DFT results

Task: estimate the PBE+U result for YNiSn2O7 (Cmme).
Answer: calculated gap between filled and empty bands at the mesh's k-points, which can be wider than the band gap (0 if under 0.1 eV) 0.36 eV

Q: What does LDA give for Mg3ZnO4 (Pm-3m) (at 20 GPa) (remark: without LO-TO splitting)?
A: The highest zone-center phonon frequency is 609 cm-1.

Task: estimate the HSE06@PBE result for zinc-blende beryllium selenide (F-43m).
Answer: calculated smallest direct gap 5.449 eV
Experiment gives BeSe (F-43m) a smallest direct gap of 5.5 eV (zincblende, direct gap at zone centre).

Q: What does r2SCAN give for rock-salt lanthanum nitride (+1% biaxial strain in the (001) plane)?
A: The calculated band gap is 0.16 eV.

Task: estimate the PBEsol result for monoclinic magnesium cadmium zinc oxide (MgCdZnO3) (Cm) (+3% uniaxial strain along [001], other dimensions held).
Answer: energy relative to the unstrained cell 4.766 meV/atom and uniaxial stress, positive in tension 4.123 GPa

Q: What does PBE give for Pb2ZrSnO6 (P4mm)?
A: The hole mass (harmonic mean over directions) is 0.728 m_e and the energy relative to the P4/mmm structure is -29.95 meV/atom.

Task: estimate the LDA result for trigonal indium gallium aluminum antimonide (InGaAlSb3) (P3m1) (remark: without LO-TO splitting).
Answer: highest zone-center phonon frequency 319 cm-1

Q: What does PBEsol give for tetragonal CaHfCd2Sn4 intermetallic (P4/mmm)?
A: The density is 8.205 g/cm³, the mean distance to the nearest neighbour is 3.134 Å, the lattice constant a is 4.639 Å, the lattice constant c is 8.637 Å and the mean distance from the Cd site to its 12 nearest neighbours is 3.207 Å.

Q: What does PBEsol give for monoclinic ordered Ge0.5Si0.5O2 (P21/c) (-1% uniaxial strain along [001])?
A: The volume is 8.7 Å³/atom.

Q: What does LDA give for wurtzite boron phosphide (remark: doubtful: it includes the strain energy of another functional's geometry)?
A: The energy relative to the zinc blende structure is 9.84 meV/atom.

Q: What does PBE give for rhombohedral rubidium copper oxide (Rb3CuO2) (R-3c) (+1.5% shear strain between [0001] and [11-20]) (remark: doubtful)?
A: The shear stress is 0.140 GPa.

Task: estimate the PBE result for orthorhombic lead titanium germanide (PbTi3Ge4) (Amm2) (on the lattice of PbSi3Ge4).
Answer: mean distance to the nearest neighbour 2.618 Å and mean distance from the Ti site to its 4 nearest neighbours 2.562 Å